First-principles data

compound & space group & functional & result \\
\hline
AlGeP & P3m1 & r²SCAN & gap slope with pressure -25.2 meV/GPa; theoretical gap slope with log volume 2.09 eV; theoretical least direct gap slope with log volume -4.45 eV; hydrostatic bulk modulus 83.0 GPa \\
Rb2BeMnS4 & Fddd & HSE06 & theoretical least direct gap 1.47 eV \\
GaZnMg$_{4}$ & R$\bar{3}$m, No. 166 & r²SCAN & mean Bader basin volume (Mg) 9.0 Å³; mean Bader basin volume (Zn) 47.4 Å³; mean Bader basin volume (Ga) 49.9 Å³ \\
Sn$_{2}$NiSc & Cmcm, No. 63 & r²SCAN & mean Bader basin volume (Sc) 12.7 Å³; mean Bader basin volume (Ni) 16.3 Å³; mean Bader basin volume (Sn) 24.5 Å³ \\
Sc$_{3}$Na$_{4}$SbSe$_{8}$ & R$\bar{3}$m, No. 166 & r²SCAN & volume 23.7 Å³/atom \\
TlIn2WF8 & C2/m & r2SCAN+U & mean electron effective mass 0.68 m_e \\
Zn$_{4}$MgS$_{5}$ & P3m1, No. 156 & r2SCAN + SOC & valence spin splitting 0.00 meV; conduction spin splitting 0.00 meV \\
Ni3Si & Pmmn & r²SCAN & elastic constant (C44) 82.9 GPa; elastic constant (C55) 3.2 GPa; elastic constant (C66) 84.3 GPa \\
SrCaIr2N2 & P-4m2 & HSE06 & theoretical band gap 0.00 eV \\
Rb2TiTeO6 & R3 & r2SCAN shifted to the HSE06 gap & refractive index at 589 nm (across c) 1.91; refractive index at 589 nm (along c) 1.82 \\
Sn$_{4}$InPd$_{3}$La$_{2}$ & P$\bar{4}$m2, No. 115 & r²SCAN & volume 23.6 Å³/atom \\
PbSrCs$_{2}$F$_{6}$ & Fm$\bar{3}$m, No. 225 & r²SCAN & mean Bader charge (Cs) 0.92 e; mean Bader charge (Sr) 1.69 e; mean Bader charge (Pb) 1.58 e; mean Bader charge (F) -0.85 e \\